EtOH adsorbed on hydroxylated rutile SnO2(110), with 4.7 terminal OH and 4.7 bridging OH per nm², 0.78 intact molecules per nm²
functional: r2SCAN+rVV10
length of the shortest O-H···O H-bond, measured from the surface H atom to the acceptor: 1.64 angstrom
largest change in oxygen-hydrogen bond length on adsorption: 0.021 angstrom

RuO4 on a β-Si3N4(0001) substrate with OH and NH areal densities of 6.0 and 6.0 nm⁻², respectively, 0.67 intact molecules per nm²
functional: r2SCAN+rVV10
remark: the surface is metastable, as it has a lower form
shortest hydrogen bond donated by surface N-H groups, H···O distance: 2.29 angstrom
largest change in ruthenium-oxygen bond length on adsorption: 0.011 angstrom

HNEt2 adsorbed on α-cristobalite SiO2(101) with 4.9 single silanols per nm², 0.61 intact molecules per nm²
functional: r2SCAN+rVV10
remark: at best metastable, as a reacted form is lower in r2SCAN+rVV10
shortest hydrogen bond donated by surface O-H groups, H···N distance: 1.58 angstrom
largest change in carbon-nitrogen bond length on adsorption: 0.015 angstrom

bis(1-dimethylamino-2-propoxo)nickel adsorbed on hydroxylated α-Al2O3(0001), with 15.3 bridging OH per nm², coverage 0.73 per nm², intact
functional: r2SCAN+rVV10
length of the shortest O-H···O H-bond, measured from the surface H atom to the acceptor: 2.27 angstrom
largest change in nickel-oxygen bond length on adsorption: 0.010 angstrom
largest change in nickel-nitrogen bond length on adsorption: 0.010 angstrom

HCl adsorbed on amorphous HfO2 with 6.7 OH per nm², coverage 0.84 per nm², intact
functional: r2SCAN+rVV10
remark: one small patch, and a learned potential made the glass; at best metastable, as a reacted form is lower in r2SCAN+rVV10
length of the shortest Cl-H···O H-bond, measured from the adsorbate H atom to the acceptor: 1.42 angstrom
largest change in chlorine-hydrogen bond length on adsorption: 0.131 angstrom

HF adsorbed at the fluorinated (10-10) face of wurtzite ZnO, 11.9 F per square nanometre, 0.75 intact molecules per nm²
functional: r2SCAN+rVV10
remark: the surface is metastable, as it has a lower form; at best metastable, as a reacted form is lower in r2SCAN+rVV10
shortest hydrogen-to-acceptor distance, F-H···F, with the H from the adsorbate: 1.53 angstrom
largest change in fluorine-hydrogen bond length on adsorption: 0.045 angstrom

Hf(NEtMe)4 adsorbed on TiN(111), with a full layer of O in the places of the next N, and H on one O in three, 0.62 intact molecules per nm²
functional: r2SCAN+rVV10
remark: an idealized termination; at best metastable, as a reacted form is lower in r2SCAN+rVV10
shortest hydrogen bond donated by surface O-H groups, H···N distance: 1.70 angstrom
largest change in hafnium-nitrogen bond length on adsorption: 0.072 angstrom
largest change in carbon-nitrogen bond length on adsorption: 0.032 angstrom
largest change in carbon-hydrogen bond length on adsorption: 0.011 angstrom

benzaldehyde adsorbed on Si(100)-(2×1), with one OH and one H on each dimer, and every OH on the same side of the row, 0.85 intact molecules per nm²
functional: r2SCAN+rVV10
remark: at best metastable, as a reacted form is lower in r2SCAN+rVV10
length of the shortest O-H···O H-bond, measured from the surface H atom to the acceptor: 1.78 angstrom
maximum adsorption-induced C–C bond length change: -0.023 angstrom
largest change in carbon-oxygen bond length on adsorption: 0.021 angstrom

1,2,4-triazole adsorbed on 4H-SiC(0001), with one OH on each top Si atom, 1.02 intact molecules per nm²
functional: r2SCAN+rVV10
remark: an idealized termination
shortest hydrogen bond donated by surface O-H groups, H···N distance: 1.73 angstrom
largest change in nitrogen-hydrogen bond length on adsorption: 0.017 angstrom
largest change in carbon-nitrogen bond length on adsorption: -0.007 angstrom
maximum adsorption-induced N–N bond length change: -0.004 angstrom

iPrOH adsorbed on bare α-MoO3(010), 0.77 intact molecules per nm²
functional: r2SCAN+rVV10
shortest hydrogen-to-acceptor distance, O-H···O, with the H from the adsorbate: 2.17 angstrom
largest change in carbon-oxygen bond length on adsorption: 0.010 angstrom

SiCl4/Si0.5Ge0.5(100) with OH bonded to the dimer Si and H bonded to the dimer Ge, alternating from side to side along the row, 0.82 intact molecules per nm²
functional: r2SCAN+rVV10
remark: one random arrangement of the alloy
shortest hydrogen bond donated by surface O-H groups, H···Cl distance: 2.57 angstrom
largest change in silicon-chlorine bond length on adsorption: 0.009 angstrom

HF adsorbed on Cu(100), with half a layer of Cl in fourfold hollows (c(2×2)), 0.99 intact molecules per nm²
functional: r2SCAN+rVV10
length of the shortest F-H···Cl H-bond, measured from the adsorbate H atom to the acceptor: 2.31 angstrom
largest change in fluorine-hydrogen bond length on adsorption: 0.007 angstrom

MeOH adsorbed on Ge(100)-(2×1), with one Cl on each dimer atom, 0.78 intact molecules per nm²
functional: r2SCAN+rVV10
length of the shortest O-H···Cl H-bond, measured from the adsorbate H atom to the acceptor: 2.55 angstrom
largest change in carbon-oxygen bond length on adsorption: 0.015 angstrom
largest change in carbon-hydrogen bond length on adsorption: -0.010 angstrom
largest change in oxygen-hydrogen bond length on adsorption: 0.005 angstrom

H2S adsorbed on hydroxylated MgO(111), with 13.1 bridging OH per nm², 1.09 intact molecules per nm²
functional: r2SCAN+rVV10
length of the shortest S-H···O H-bond, measured from the adsorbate H atom to the acceptor: 1.75 angstrom
largest change in sulfur-hydrogen bond length on adsorption: 0.054 angstrom

SiMe2(NMe2)2 adsorbed on hydroxylated hexagonal La2O3(0001), with 10.0 OH per nm², 0.83 intact molecules per nm²
functional: r2SCAN+rVV10
remark: one of several forms of this termination; the surface is metastable, as it has a lower form
shortest hydrogen bond donated by surface O-H groups, H···N distance: 2.03 angstrom
largest change in silicon-nitrogen bond length on adsorption: 0.031 angstrom
largest change in carbon-nitrogen bond length on adsorption: 0.015 angstrom

acetic acid adsorbed on GaN(0001), with NH2 on three in four of the top Ga atoms and NH3 on the rest, 0.95 intact molecules per nm²
functional: r2SCAN+rVV10
remark: the slab has an unscreened polarization field; at best metastable, as a reacted form is lower in r2SCAN+rVV10
length of the shortest O-H···N H-bond, measured from the adsorbate H atom to the acceptor: 1.68 angstrom
largest change in oxygen-hydrogen bond length on adsorption: 0.057 angstrom
largest change in carbon-oxygen bond length on adsorption: -0.030 angstrom
maximum adsorption-induced C–C bond length change: 0.003 angstrom

HCOOH on the (0001) surface of θ-TaN with a full NH layer in the positions of the next N, 1.12 intact molecules per nm²
functional: r2SCAN+rVV10
remark: an idealized termination
length of the shortest O-H···N H-bond, measured from the adsorbate H atom to the acceptor: 2.06 angstrom
largest change in oxygen-hydrogen bond length on adsorption: 0.025 angstrom
largest change in carbon-oxygen bond length on adsorption: -0.016 angstrom
largest change in carbon-hydrogen bond length on adsorption: 0.002 angstrom

benzotriazole adsorbed on amorphous Si2N2O with 1.7 NH2, 3.4 OH and 3.4 NH per nm², 0.85 intact molecules per nm²
functional: r2SCAN+rVV10
remark: one small patch, and a learned potential made the glass; the surface is metastable, as it has a lower form
length of the shortest N-H···O H-bond, measured from the adsorbate H atom to the acceptor: 1.83 angstrom
largest change in nitrogen-hydrogen bond length on adsorption: 0.019 angstrom
maximum adsorption-induced N–N bond length change: -0.015 angstrom